{"formula": "Ta7Hg2C6", "sg": "P-3m1", "case": "no spin", "xc": "DFT-r2SCAN", "formation energy [eV/atom]": -0.55}
{"formula": "cesium hafnium nitride (CsHf4N5)", "sg": "P63/mmc", "xc": "r2SCAN+rVV10", "formation energy [eV/atom]": -1.63}
{"formula": "lutetium nickel arsenide (LuNiAs)", "sg": "F-43m", "xc": "DFT-r2SCAN", "formation energy [eV/atom]": -1.01}
{"formula": "Ca11Pt2Ge17O48", "sg": "P1", "xc": "DFT-HSE06", "formation energy [eV/atom]": -2.09}
{"formula": "Al1 K1 Se1 Te1", "sg": "C2/c", "xc": "r2SCAN+rVV10", "formation energy [eV/atom]": -1.15}
{"formula": "Na2CuVSe4", "sg": "C2", "xc": "r2SCAN+rVV10", "formation energy [eV/atom]": -0.88}
{"formula": "yttrium hafnium nitride (Y2HfN3)", "sg": "C2/m", "xc": "DFT-r2SCAN", "formation energy [eV/atom]": -1.98}
{"formula": "rubidium titanium oxide (Rb7Ti8O20)", "sg": "P21/m", "xc": "DFT-r2SCAN", "formation energy [eV/atom]": -2.85}